We ran PBE on otavite (CdCO$_{3}$) and found that its m$_{h}$* (harmonic average over directions) is 1.772 m_0.

When GaAl$_{3}$N$_{4}$ in P$\bar{4}$m2 is calculated with LDA (remark: doubtful), the m$_{h}$* (harmonic average over directions) is 0.621 m_0.